Calculations on Mg6ZnO7 (R-3m) (-1% uniaxial strain along [11-20]) with rigid-ion Morse (force field) yield a strain energy per atom of 0.784 meV/atom and a longitudinal stress in uniaxial tension (+) or compression (−) of -2.673 GPa. Calculations on orthorhombic TiSi2O6 (C222) (-1% biaxial strain in the (001) plane) with CHGNet 0.3.0 (machine-learned potential) yield a strain energy per atom of 0.908 meV/atom and an average in-plane stress (tensile positive) of -0.899 GPa. With PET-MAD-S 1.6 (machine-learned potential), we obtain for LuF3 (P-3m1) (+1.5% shear strain between [1-100] and [11-20]) a strain energy per atom of 0.514 meV/atom and a shear stress σ_s of 0.832 GPa. Calculations on trigonal Ge3Si (P3m1) (+2.4% biaxial strain in the (0001) plane, other dimensions held) with PBEsol yield a strain energy per atom of 14.06 meV/atom and an average in-plane stress (tensile positive) of 4.066 GPa. Calculations on trigonal InAl2P3 (P3m1) (+1% uniaxial strain along [1-100]) with PBE yield a strain energy per atom of 0.744 meV/atom and a longitudinal stress in uniaxial tension (+) or compression (−) of 1.075 GPa. Calculations on rock-salt RbH (Fm-3m) (+1.5% biaxial strain in the (001) plane) with PET-MAD-S 1.6 (machine-learned potential) yield a strain energy per atom of 1.263 meV/atom and an average in-plane stress (tensile positive) of 0.480 GPa. With PET-OMAD-S (machine-learned potential), we obtain for rhombohedral In2SbBi (R3m) (-0.8% biaxial strain in the (0001) plane) a strain energy per atom of 1.013 meV/atom and an average in-plane stress (tensile positive) of -0.576 GPa. With PBE+D3(BJ), we obtain for rhombohedral BiSbSeTe2 (R3m) (-1.2% uniaxial strain along [0001]) a strain energy per atom of 0.593 meV/atom and a longitudinal stress in uniaxial tension (+) or compression (−) of -0.450 GPa. Calculations on orthorhombic Ag5PS4I2 (Amm2) (+1% biaxial strain in the (001) plane) with r2SCAN+D3(BJ) yield a strain energy per atom of 0.688 meV/atom and an average in-plane stress (tensile positive) of 0.472 GPa. Calculations on TaNbO5 (P21/m) (+0.75% shear strain between [001] and [010]) with PET-OMAD-S (machine-learned potential) yield a strain energy per atom of 0.052 meV/atom and a shear stress σ_s of 0.142 GPa. With PBE, we obtain for Na2In2GeS6 (Cc) (+2.25% uniaxial strain along [100], other dimensions held) a strain energy per atom of 1.296 meV/atom and a longitudinal stress in uniaxial tension (+) or compression (−) of 0.798 GPa. Calculations on monoclinic InGa3O6 (Cm) (+1.5% uniaxial strain along [010]) with SevenNet-0 (machine-learned potential) yield a strain energy per atom of 1.626 meV/atom and a longitudinal stress in uniaxial tension (+) or compression (−) of 2.898 GPa. Calculations on 4H-ZnS (+1.6% biaxial strain in the (0001) plane, other dimensions held) with PBE yield a strain energy per atom of 5.030 meV/atom and an average in-plane stress (tensile positive) of 2.442 GPa. Calculations on Ga3AlO6 (Cm) (+3% uniaxial strain along [001]) with CHGNet 0.3.0 (machine-learned potential) yield a strain energy per atom of 4.864 meV/atom and a longitudinal stress in uniaxial tension (+) or compression (−) of 4.815 GPa. With PBE, we obtain for ST12 Ge (+0.75% uniaxial strain along [110]) a strain energy per atom of 0.350 meV/atom and a longitudinal stress in uniaxial tension (+) or compression (−) of 0.707 GPa. With LDA (VWN), we obtain for trigonal Sc2Ge2Te5 (P-3m1) (+1% uniaxial strain along [1-100]) (remark: doubtful: it includes the strain energy of another functional's geometry) a strain energy per atom of 3.069 meV/atom.